Computed values

[r2SCAN+rVV10] CsCe2AgS5 (I4/mcm): electron mass (in the ab plane) = 12 m_e
[r2SCAN+rVV10] Cs2KCd2Cl7 (I4/mmm): electron mass (in the ab plane) = 0.35 m_e, electron mass (along c) = 1.7 m_e
[r2SCAN+rVV10] NaLiHg2Cl6 (R-3): electron mass (in the ab plane) = 0.51 m_e, electron mass (along c) = 0.77 m_e
[r²SCAN] NaCuPuS3 (Cmcm): electron mass (along a) = 4.2 m_e, electron mass (along c) = 5.9 m_e
[r²SCAN] Cs2NaIrH6 (P-3m1): electron mass (in the ab plane) = 0.48 m_e, electron mass (along c) = 0.47 m_e
[r2SCAN+U] Co2PaOsO8 (Cmmm): electron mass (along a) = 1.1 m_e, electron mass (along b) = 1.7 m_e, electron mass (along c) = 5.4 m_e
[r²SCAN] Cu4FeGe2S7 (C2): electron mass (at 2° from the normal to the bc plane) = 4.2 m_e, electron mass (at 2° from c) = 9.4 m_e, electron mass (along b) = 13 m_e
[r²SCAN] YScO2(O2) (Cm): electron mass (at 2° from a) = 1.0 m_e, electron mass (along b) = 3.0 m_e, electron mass (at 2° from the normal to the ab plane) = 13 m_e
[r2SCAN+rVV10] CsKPb2As2 (P3m1): electron mass (in the ab plane) = 0.25 m_e, electron mass (along c) = 0.60 m_e
[r2SCAN+U] NaNiP3O9 (R3): electron mass (in the ab plane) = 35 m_e, electron mass (along c) = 29 m_e
[r²SCAN] Ba2ZnTeO6 (R-3m): electron mass (in the ab plane) = 0.34 m_e, electron mass (along c) = 0.62 m_e
[r2SCAN+U] Sr2MnNbO6 (I4/m): electron mass (in the ab plane) = 0.86 m_e, electron mass (along c) = 0.29 m_e
[r2SCAN+rVV10] MnMoS4 (Cmm2): electron mass (along c) = 0.96 m_e, electron mass (along a) = 1.0 m_e, electron mass (along b) = 1.6 m_e
[r2SCAN+rVV10] NaAg2ScBr6 (R3): electron mass (in the ab plane) = 3.2 m_e, electron mass (along c) = 25 m_e
[r2SCAN+rVV10] TaBr2F2 (Immm): electron mass (along c) = 2.7 m_e, electron mass (along b) = 4.6 m_e, electron mass (along a) = 6.6 m_e
[r2SCAN+rVV10] FrCu2ICl2 (P21/m): electron mass (at 15° from c) = 0.32 m_e, electron mass (along b) = 0.37 m_e, electron mass (at 15° from the normal to the bc plane) = 0.42 m_e
[r²SCAN] KGeH3 (P2_1/m): electron mass (normal to the bc plane) = 0.38 m_e, electron mass (along b) = 0.68 m_e, electron mass (along c) = 1.4 m_e
[r2SCAN+rVV10] RbLi2As (Pmmn): electron mass (along b) = 0.22 m_e, electron mass (along c) = 0.25 m_e, electron mass (along a) = 0.37 m_e
[r²SCAN] Cs2AgZn(SCN)5 (Pmn2_1): electron mass (along a) = 1.0 m_e, electron mass (along c) = 2.4 m_e, electron mass (along b) = 3.1 m_e
[r2SCAN+U] BiMnSbO6 (P-31c): electron mass (in the ab plane) = 1.7 m_e, electron mass (along c) = 0.97 m_e
[r2SCAN+rVV10] In7Te10 (R32): electron mass (in the ab plane) = 1.3 m_e, electron mass (along c) = 0.54 m_e
[r2SCAN+rVV10] C12H18N2S4 (P2_1/c): electron mass (at 3° from c) = 3.0 m_e, electron mass (along b) = 10 m_e, electron mass (at 3° from the normal to the bc plane) = 13 m_e
[r2SCAN+rVV10] C17H18O (P-1): electron mass (at 5° from [01−1]) = 3.6 m_e, electron mass (at 13° from the normal to the bc plane) = 9.0 m_e, electron mass (at 14° from [1−1−1]) = 16 m_e
[r2SCAN+rVV10] SrSnS2 (Pmn2_1): electron mass (along c) = 0.14 m_e, electron mass (along a) = 0.31 m_e, electron mass (along b) = 14 m_e